Computed values

Formula & Symmetry & System & Method & Remark & Result & experiment \\
\hline
Ba1 O6 Pb1 Sn2 & #123 & P4/mmm order with 33% unlike pairs & DFT (PBE) & - & relative energy vs. Fm$\bar{3}$m ordering 1.731 meV/atom & - \\
Cd2 Hg2 S3 Te1 & #156 & - & DFT (r2SCAN) & - & ΔH$_f$ -0.44 eV per atom & - \\
ordered Zr$_{0.5}$Ti$_{0.5}$Ge & #187 & started as P-6m2 & DFT (LDA) & - & mean density of states in a window of roughly ±0.2 eV centred on E$_F$ 0.205 states/eV per atom; average v$_F$ 3.925 10⁵ m/s & - \\
Br1 Cl2 K3 & #164 & -2% biaxial strain in the (0001) plane & DFT (PBE) & - & minimum optical phonon frequency ω$_{min}$ at the Γ point (imaginary modes negative) 65.09 1/cm & - \\
InGaAlN3 & Cm & +2.4% biaxial strain in the (010) plane & DFT (PBE) & - & longest center-to-vertex distance in the Al coordination polyhedron 2.005 Å; out-of-plane strain ε$_⊥$ for the (010) orientation -1.400 % & - \\
Hf1 O8 Ta1 Ti2 & #65 & - & DFT (LDA) & - & maximum atom-resolved spin moment 0.000 Bohr magnetons & - \\
Hf1 O4 Sn1 & #113 & - & DFT (PBEsol) & doubtful: two programs disagree under PBEsol & ν$_{VRH}$ 0.302; isotropic aggregate V$_P$ 6.424 km/s & - \\
Si & Ia-3 & - & DFT (PBEsol) & doubtful & G$_{Hill}$ 66.09 GPa; VRH Young's modulus 160.1 GPa; C11 184.0 GPa; C12 46.59 GPa; C44 64.41 GPa; ν$_{VRH}$ 0.211 & Si (Fd-3m): shear modulus = 67 GPa (polycrystal, 298 K), Young's modulus = 169 GPa (single crystal, bulk crystal), Poisson's ratio = 0.22 (polycrystal, polysilicon) \\
ordered InP$_{0.8}$As$_{0.2}$ & #82 & - & PET-OMAD-S+D3(BJ) (machine-learned potential) & - & C44 41.49 GPa & - \\
Al1 As4 Ga2 In1 & #8 & - & DFT (PBE) & - & hole conductivity effective mass (directional harmonic mean) 0.105 mₑ & - \\
La4MgOS6 & P63mc & +2% uniaxial strain along [0001] & PBE0 & - & calculated minimum direct energy gap 4.645 eV & - \\
ordered Ta$_{0.25}$Nb$_{0.75}$C & #65 & - & DFT (PBE) & - & mean density of states in a window of roughly ±0.2 eV centred on E$_F$ 0.347 states/eV per atom & - \\
ZrTi3O8 & Cm & at 5 GPa & DFT (PBE) & - & longest center-to-vertex distance in the O coordination polyhedron 2.166 Å; dilatation ΔV/V -2.801 % & - \\
scandium tantalate & #115 & - & DFT (PBEsol) & doubtful & m$_e$* 0.65 mₑ & - \\
ordered ZnS$_{0.875}$Te$_{0.125}$ & #156 & +2.4% uniaxial strain along [11-20], other dimensions held & MACE-MPA-0 (machine-learned potential) & - & total energy per atom referenced to zero strain 3.690 meV/atom; uniaxial stress (+ tensile, − compressive) 2.274 GPa & - \\
Sr2RuTaO6 & P4/mmm & - & HSE03 & - & maximum atom-resolved spin moment 0.838 Bohr magnetons & - \\
molybdenum disulfide & - & 2D sheet, +3% uniaxial strain along a shortest lattice vector & PET-OMat-S (machine-learned potential) & - & total energy per atom referenced to zero strain 8.620 meV/atom; uniaxial stress (tension positive) 3.041 N/m & - \\
Ge6 Mn6 Sc1 & #191 & - & DFT (PBE) & - & cell length a 5.124 Å; c-axis lattice parameter 8.100 Å; ρ$_{calc}$ 7.307 g/cm3; mean nearest-neighbor separation 2.540 Å; min. Ge–1NN distance 2.503 Å; longest center-to-vertex distance in the Ge coordination polyhedron 2.743 Å & a = 5.176, c = 8.099 Å (HfFe6Ge6 type) \\
Hf1 Nb1 O4 & #166 & - & SCAN & - & mean density of states in a window of roughly ±0.2 eV centred on E$_F$ 0.996 states/eV per atom & - \\
Nb6Zn7 & R-3m & -4.5% biaxial strain in the (0001) plane & DFT (LDA) & - & cell length a 4.748 Å; c-axis lattice parameter 27.83 Å; ρ$_{calc}$ 9.307 g/cm3; mean nearest-neighbor separation 2.501 Å; min. Zn–1NN distance 2.347 Å; longest center-to-vertex distance in the Zn coordination polyhedron 2.969 Å & - \\
Re1 S4 W1 & #8 & -1.5% biaxial strain in the (100) plane & DFT (PBEsol) & - & mean density of states in a window of roughly ±0.2 eV centred on E$_F$ 0.412 states/eV per atom & - \\
C2 Pb1 Si2 Sn1 & #156 & - & DFT (LDA) & - & mean density of states in a window of roughly ±0.2 eV centred on E$_F$ 0.296 states/eV per atom & - \\
ordered In$_{0.5}$Al$_{1.5}$O$_3$ & #148 & - & DFT (r2SCAN) & without LO-TO splitting & highest phonon wavenumber at q = 0 (without LO–TO splitting) 731 1/cm & - \\
Ge1 O8 Si2 Sn1 & #1 & +3% biaxial strain in the (001) plane & HSE06@PBE & - & calculated minimum direct energy gap 4.886 eV & - \\